Computed values

- VMoS$_2$TeSe (P3m1), 2:2 superlattice: LAK net magnetic moment μ 0.16 μB per atom
- PtTe, two-dimensional structure: r²SCAN near-Fermi-level density of states (DOS, window half-width ≈ 0.2 eV) 0.574 states/eV per atom
- BaSnAsI (Pmm2): PBE formation energy from the elements -0.67 eV per atom
- SnZrSrBaO$_6$ (Pmm2), 2:2 superlattice: r²SCAN (remark: doubtful: it includes the strain energy of another functional's geometry) formation energy from the elements -3.05 eV per atom
- NiPtSiGe (Pm), 1:1 superlattice: LDA mean bond length at the Si site for 8-fold coordination 2.542 Å, mean bond length at the Ge site for 8-fold coordination 2.550 Å
- HgGeSe$_2$, two-dimensional structure: HSE06 calculated band gap E$_g$ 0.58 eV
- Co$_4$Fe$_2$ZnAl (P4/mmm), 1:1 superlattice: PBEsol near-Fermi-level density of states (DOS, window half-width ≈ 0.4 eV) 0.664 states/eV per atom, spin polarization ratio near the Fermi energy -20.72 %, largest on-site spin moment 2.695 Bohr magnetons
- Sn$_2$SiGeC$_4$ (P3m1), 1:1 superlattice: PBEsol+D3(BJ) calculated band gap E$_g$ 1.12 eV
- InYOSe (Pmm2): PBEsol (remark: doubtful: it includes the strain energy of another functional's geometry) formation energy from the elements -1.53 eV per atom
- Nb$_2$Ta$_2$AsP$_3$ (Cm), 1:1 superlattice: MACE-MPA-0 (machine-learned potential) V/N 16.0 Å3/atom
- CoPdSi$_2$ (Pmmn): LDA calculated band gap E$_g$ 0.00 eV
- YLaBr$_3$Cl$_3$ (P$\bar{6}$), 1:1 superlattice: PBEsol ρ 4.533 g/cc, average nearest-neighbour interatomic distance 2.911 Å, unit-cell edge length a 7.612 Å, lattice constant c 4.189 Å, mean bond length at the Cl site for 3-fold coordination 2.869 Å, mean bond length at the Br site for 3-fold coordination 3.027 Å
- MoWSe$_2$S$_2$ (P$\bar{6}$m2), 2:2 superlattice: r2SCAN+rVV10 formation energy from the elements -0.86 eV per atom
- CrW$_2$NbAs$_2$ (P4mm): PBE ρ 11.49 g/cc, average nearest-neighbour interatomic distance 2.614 Å, unit-cell edge length a 3.253 Å, lattice constant c 9.045 Å, mean bond length at the As site for 14-fold coordination 2.981 Å
- Hf2ZrTiO8 (P-4m2), 2 + 2 superlattice: PBE (remark: doubtful) hole eff. mass (directional harmonic avg.) 1.864 m0
- ScBiSe2Te, sheet, two layers, turned 180°, Te over Sc: PBE+D3(BJ) unit-cell edge length a 4.049 Å, average nearest-neighbour interatomic distance 2.826 Å, height difference Δz between the highest and lowest atoms 16.54 Å, center-to-center interlayer distance 9.776 Å
- zinc-blende AlP: GFN1-xTB (tight binding) Voigt–Reuss–Hill shear modulus 37.87 GPa, E$_{VRH}$ 96.12 GPa, single-crystal elastic constant C11 102.6 GPa, single-crystal elastic constant C12 52.75 GPa, single-crystal elastic constant C44 50.12 GPa, Poisson's ratio (Voigt–Reuss–Hill average) 0.269
- Ru$_4$NbTaTi$_2$ (P4/mmm): PBEsol formation energy from the elements -0.50 eV per atom
- Ta$_2$TiHfN$_4$ (P2/m): SevenNet-0 (machine-learned potential) formation energy from the elements -1.40 eV per atom
- Ta3Nb3C2N4 (Pmm2), 2 + 2 superlattice: PBEsol mean bond length at the Ta site for 6-fold coordination 2.224 Å
- ordered Zr$_{0.5}$Ti$_{0.5}$Si (P2$_1$/m), 2:2 superlattice: PBEsol mean bond length at the Ti site for 7-fold coordination 2.673 Å, mean bond length at the Zr site for 7-fold coordination 2.714 Å
- Ga$_2$InAlSb$_4$ (Pm), 1:1 superlattice: PET-OMat-S (machine-learned potential) Voigt–Reuss–Hill shear modulus 23.74 GPa, E$_{VRH}$ 59.93 GPa
- TaSe2, sheet, two layers, turned 180°, Se over Se: PBE near-Fermi-level density of states (DOS, window half-width ≈ 0.2 eV) 0.797 states/eV per atom
- SnSiO4 (F-43m): PBEsol formation energy from the elements -2.04 eV per atom